formula  space group  system  method  cell volume per atom [Å³/atom]
Ga4S2SeTe  No. 156  under biaxial strain of +0.5% in the (0001) plane  LDA  24